First-principles data

According to r²SCAN, Ca2Co5B4 in Fmmm has an elastic stiffness constant C11 of 325 GPa, an elastic stiffness constant C12 of 86.3 GPa, an elastic stiffness constant C13 of 98.5 GPa, an elastic stiffness constant C22 of 248 GPa, an elastic stiffness constant C23 of 125 GPa and an elastic stiffness constant C33 of 344 GPa.
At the r²SCAN level, MoPd6Ga in P4/mmm shows an elastic stiffness constant C11 of 275 GPa, an elastic stiffness constant C12 of 155 GPa, an elastic stiffness constant C13 of 155 GPa, an elastic stiffness constant C33 of 265 GPa, an elastic stiffness constant C44 of 95.3 GPa and an elastic stiffness constant C66 of 98.7 GPa.
According to r²SCAN, HoVB4 in Pbam has an elastic stiffness constant C44 of 227 GPa, an elastic stiffness constant C55 of 223 GPa and an elastic stiffness constant C66 of 235 GPa.
According to r²SCAN, Bi5Al2O12 in C2/m has an elastic stiffness constant C46 of 5.0 GPa.
According to r²SCAN, ScV₂Ru₃ in P4/mmm has an elastic stiffness constant C11 of 384 GPa, an elastic stiffness constant C12 of 134 GPa, an elastic stiffness constant C13 of 136 GPa, an elastic stiffness constant C33 of 338 GPa, an elastic stiffness constant C44 of 93.0 GPa and an elastic stiffness constant C66 of 82.2 GPa.
According to r²SCAN+rVV10, C₆H₈Br₂HgN₂ in P1̄ has an elastic stiffness constant C24 of -3.1 GPa, an elastic stiffness constant C25 of -0.5 GPa, an elastic stiffness constant C26 of 2.7 GPa, an elastic stiffness constant C34 of -0.6 GPa, an elastic stiffness constant C35 of 2.7 GPa and an elastic stiffness constant C36 of -0.2 GPa.
At the r²SCAN level, Mo₂N₃ in Cm shows an elastic stiffness constant C11 of 526 GPa, an elastic stiffness constant C12 of 158 GPa, an elastic stiffness constant C13 of 127 GPa, an elastic stiffness constant C22 of 538 GPa, an elastic stiffness constant C23 of 111 GPa and an elastic stiffness constant C33 of 480 GPa.
At the r²SCAN level, Mg₃Pd₄In in I4/mmm shows an elastic stiffness constant C11 of 179 GPa, an elastic stiffness constant C12 of 49.2 GPa, an elastic stiffness constant C13 of 107 GPa, an elastic stiffness constant C33 of 125 GPa, an elastic stiffness constant C44 of 65.4 GPa and an elastic stiffness constant C66 of 6.5 GPa.
At the r²SCAN level, Rh2AuGa in P4/mmm shows an elastic stiffness constant C11 of 266 GPa, an elastic stiffness constant C12 of 156 GPa, an elastic stiffness constant C13 of 171 GPa, an elastic stiffness constant C33 of 256 GPa, an elastic stiffness constant C44 of 95.0 GPa and an elastic stiffness constant C66 of 76.7 GPa.
At the r²SCAN level, CaIn₂F₈ in C2/m (remark: elastically unstable) shows an elastic stiffness constant C46 of -15.4 GPa.
According to r²SCAN, Na₂Mg₂FeH₈ in Pbam has an elastic stiffness constant C11 of 74.4 GPa, an elastic stiffness constant C12 of 20.5 GPa, an elastic stiffness constant C13 of 14.7 GPa, an elastic stiffness constant C22 of 85.3 GPa, an elastic stiffness constant C23 of 28.6 GPa and an elastic stiffness constant C33 of 130 GPa.
At the r²SCAN+U level, sidorenkite (sodium manganese carbonophosphate) shows an elastic stiffness constant C11 of 97.3 GPa, an elastic stiffness constant C12 of 27.3 GPa, an elastic stiffness constant C13 of 46.3 GPa, an elastic stiffness constant C22 of 118 GPa, an elastic stiffness constant C23 of 51.9 GPa and an elastic stiffness constant C33 of 149 GPa.
According to r²SCAN, YIn₂Ga in P4/mmm has an elastic stiffness constant C11 of 111 GPa, an elastic stiffness constant C12 of 42.8 GPa, an elastic stiffness constant C13 of 43.8 GPa, an elastic stiffness constant C33 of 97.4 GPa, an elastic stiffness constant C44 of 28.0 GPa and an elastic stiffness constant C66 of 35.7 GPa.
At the r²SCAN+rVV10 level, Cu2ScTe3 in C2/m shows an elastic stiffness constant C11 of 76.7 GPa, an elastic stiffness constant C12 of 29.3 GPa, an elastic stiffness constant C13 of 33.1 GPa, an elastic stiffness constant C22 of 69.9 GPa, an elastic stiffness constant C23 of 30.7 GPa and an elastic stiffness constant C33 of 72.3 GPa.
According to r²SCAN+U, NaFeGe₂O₆ pyroxene has an elastic stiffness constant C44 of 57.3 GPa, an elastic stiffness constant C55 of 34.1 GPa, an elastic stiffness constant C66 of 58.7 GPa, an elastic stiffness constant C15 of 24.9 GPa, an elastic stiffness constant C25 of 19.9 GPa and an elastic stiffness constant C35 of 12.1 GPa.
According to r²SCAN, K₃NaBe₂F₈ in P3̄m1 has an elastic stiffness constant C11 of 72.4 GPa, an elastic stiffness constant C12 of 23.1 GPa, an elastic stiffness constant C13 of 19.0 GPa, an elastic stiffness constant C33 of 85.5 GPa, an elastic stiffness constant C44 of 19.1 GPa and an elastic stiffness constant C14 of -6.1 GPa.